Simulation summary

HSE06 on r²SCAN geometries predicts that an O atom (bonded to 1 In, 1 Ga and 1 Zn; 3.73 Å from the defect) at interstitial H (charge +1; as a hydroxyl; nearest metals Ga at 2.5 Å, Ga at 2.7 Å, In at 2.8 Å, Ga at 3.3 Å and Ga at 3.9 Å) in low-density a-InGaZnO4 (ρ = 4.75 g/cm³) (remark: such values missed their lab check; a learned potential made the glass; includes a lasting rearrangement of the glass) has a ¹⁷O quadrupolar coupling constant C_Q of 5.95 MHz.